Calculations on ordered Ba0.5Sr0.5HfO3 in Amm2 with HSE06 yield a theoretical electronic band gap of 5.22 eV.

With GGA-PBEsol, we obtain for LaYSc$_2$O$_6$ in R32, rhombohedral a theoretical electronic band gap of 3.90 eV.